Simulation summary

| crystal | symmetry | system | theory | remark | result |
|---|---|---|---|---|---|
| diamond cubic Si | Fd-3m | Bi on Si's site next to N on Si's site, charge 0, atom: N with 3 Si at 1.84 Å, part of the defect | PBEsol ΔSCF on r2SCAN geometries | such values missed their lab check; one k-point can split like atoms by about 0.3 eV | core-level N 1s binding-energy shift (relative to N on Si's site at charge -1) 0.37 eV |
| clean TaC(100) surface | - | - | PBEsol ΔSCF on r2SCAN+rVV10 geometries | its lab check passed, but had no case like this; its calibration, in a metal, may not carry over | core-level Ta 4f7/2 binding energy (interior line, in the bulk, from the Fermi level, calibrated to one measured line) 23.42 eV |
| clean (110) facet of Mo | - | reaction MoCl5 → MoCl4* + Cl* at a full inhibitor layer of diethyl disulfide (bound by Et2S2 → 2 C2H5S*; 2.6 per nm²), less one molecule per cell,, simulation cell cross-section 1.54 nm² | r2SCAN+rVV10 | not checked against measurements; the inhibitors move aside, over an unknown barrier | reaction energy (from the separated reactants to the adsorbed products) -6.90 eV |
| gas-phase dissociation GaH2(OMe) → GaH2 + OCH3 | - | - | ωB97M-V//ωB97X-D3(BJ) | not checked against measurements | bond dissociation energy at 0 K 3.94 eV |